DFT results

BaZrV2O8 (P-3m1) | PBEsol+U | G_VRH: 26.80 GPa | Hill Young's modulus EH: 71.24 GPa | C11: 126.1 GPa | C12: 65.62 GPa | C13: 38.44 GPa
Li2SiSe3 (Imm2) | SG4 | hole conductivity effective mass (directional harmonic mean): 0.814 m0
Cs4TlCl5 (I4), under uniaxial strain of +1.2% in the [100] direction | hybrid DFT (HSE06) | calculated band gap Eg: 5.24 eV
Zn2SeTe (P-4m2) | DFT (PBEsol) | E_f: -0.51 eV/atom
Sr2MnSnO6 (I4/m), -2.4% (001) biaxial strain | hybrid DFT (HSE06) | maximum spin magnetic moment on a single atom: 2.692 μ_B | E(ε) − E(0): 14.75 meV per atom | mean in-plane stress σ∥ (positive = tensile): -8.444 GPa
Ca3ZnO4 (Pm) | MACE-MPA-0 (machine-learned potential) | volume: 15.7 Å3/atom
Al2SSe2 (Cc) | DFT-LDA | hole conductivity effective mass (directional harmonic mean): 1.567 m0
Ag2Zn2AlGaS6 (P1) | DFT (PBEsol) (remark: doubtful) | mean high-frequency relative permittivity: 6.672 | zero-frequency electronic refractive index (directional average): 2.583
BeZnTe2 (I-42d) | DFT (PBEsol) | mean high-frequency relative permittivity: 8.271 | zero-frequency electronic refractive index (directional average): 2.876
NiPt3Al8 (Pm-3m) | DFT (PBEsol) | wavenumber of the lowest-lying optical phonon at the Brillouin zone centre (negative if imaginary): 104.7 cm⁻¹
CsKLiBi (R3m) | N12-SX | calculated direct gap Eg,dir: 0.212 eV
NiSn4 (I4/mmm) | MN15-L | DOS near EF (about ±0.2 eV): 0.471 states/eV per atom
Ba2Eu2InGa3Al4 (I4mm) | DFT (r2SCAN) | wavenumber of the lowest-lying optical phonon at the Brillouin zone centre (negative if imaginary): 58.10 cm⁻¹
Hf2Zr8CuAu (I4/mmm) | SOGGA | E_f: -0.11 eV/atom
MgV2Te4 (C2/m) | DFT-LDA | maximum spin magnetic moment on a single atom: 1.922 μ_B
Rh2PtAl (P4/mmm) | DFT-LDA (remark: doubtful: it includes the strain energy of another functional's geometry) | E_f: -0.54 eV/atom
Na3TeF (Pm-3m) | HSE12+SOC (remark: without LO-TO splitting) | highest phonon wavenumber at q = 0 (without LO–TO splitting): 231 cm⁻¹
H4GeNCl3 (R3), at 1 GPa | r2SCAN+D3(BJ) | calculated direct gap Eg,dir: 2.399 eV
Ga5PAs4 (I-4m2), +1.6% equibiaxial strain in (001), other strain components zero | hybrid DFT (HSE06) | calculated direct gap Eg,dir: 1.220 eV | E(ε) − E(0): 5.989 meV per atom | mean in-plane stress σ∥ (positive = tensile): 2.583 GPa; vs experiment: GaP0.2As0.8 (alloy, F-43m): band gap 1.67 eV (polycrystal, 1e+17 carriers per cm³, 300 K, direct, electroreflectance)
Cs3AuI2 (I4/mmm) | PBEsol+D3 (remark: without LO-TO splitting) | highest phonon wavenumber at q = 0 (without LO–TO splitting): 85 cm⁻¹
CsNa2BiBr6 (R3) | TASK | calculated direct gap Eg,dir: 4.785 eV
BaIn2H2 (P-3m1) | hybrid DFT (HSE06) | C33: 43.74 GPa | C44: 30.25 GPa | Poisson's ratio (Hill): 0.165 | speed of sound (longitudinal, polycrystalline): 3.638 km/s | shear sound speed (polycrystalline): 2.305 km/s | Debye characteristic temperature from elastic data: 272.4 K
Cd2Zn3Te5 (R3m) | r2SCANh | calculated band gap Eg: 1.83 eV; vs experiment: Cd0.4Zn0.6Te (alloy, zinc blende, F-43m): optical gap 1.7 eV (film, direct; thermally evaporated, annealed at 400 C in Ar, UV-VIS-NIR spectroscopy)
YIn2ScN4 (Pm) | hybrid DFT (HSE06) | density: 5.548 g/cm³ | mean nearest-neighbour (NN) spacing: 2.136 Å | a-axis lattice constant: 5.519 Å | b: 3.622 Å | c: 6.282 Å | conventional-cell β: 90.09 deg
TiIrRhCu (F-43m) | DFT (r2SCAN) | density: 12.33 g/cm³ | mean nearest-neighbour (NN) spacing: 2.610 Å | a-axis lattice constant: 6.027 Å | mean bond length between the Rh site and its 8 nearest neighbours: 2.610 Å
Mg4ZnS2Te3 (Imm2) | DFT (PBEsol) | static dielectric constant κ: 8.5
YCoAl2 (Cmcm), under uniaxial strain of +1.5% in the [100] direction | AM05 | DOS near EF (about ±0.2 eV): 0.746 states/eV per atom | E(ε) − E(0): 1.153 meV per atom | uniaxial stress (tension positive): 1.530 GPa
ScTiP (P4/nmm) | r2SCAN+SOC | volume: 16.6 Å3/atom
WAl (P4/mmm), in the TiAl lattice | DFT (r2SCAN) | wavenumber of the lowest-lying optical phonon at the Brillouin zone centre (negative if imaginary): 200.5 cm⁻¹
TiRh5 (Cmmm), external pressure of 5 GPa | hybrid DFT (HSE06) | calculated band gap Eg: 0.00 eV
Cs2Hg3Pb2S8 (P-1) | hybrid DFT (HSE06) | density: 5.262 g/cm³ | mean nearest-neighbour (NN) spacing: 2.595 Å | a-axis lattice constant: 6.971 Å | b: 8.219 Å | c: 9.594 Å | mean bond length between the Pb site and its 4 nearest neighbours: 2.494 Å
Sc3InS6 (R3) | DFT-LDA | volume: 20.3 Å3/atom